Within r2SCAN+rVV10, a film of Cu(110) on Rh₂S₃(010) (remark: this method failed a lab check: work of separation) is found to have a work of interfacial separation of 2.38 J m-2.